Formula; Symmetry; System; Theory; Remark; C_Q(⁷³Ge) [MHz]; Asymmetry parameter of the electric-field-gradient (EFG) tensor; Atomic spin population (Voronoi partitioning) [electrons]; d-orbital spin population in the atom's PAW sphere [electrons]
α-quartz GeO2; P3121; P on Ge's site next to Y on Ge's site, charge +1, spin 1/2, about C1 symmetry, nucleus: Ge with 4 O at 1.71 to 1.77 Å, 4.04 Å from the atom with the most spin; HSE06 hybrid DFT; a lower, rearranged state exists; 29.9; 0.61; 0.000; 0.001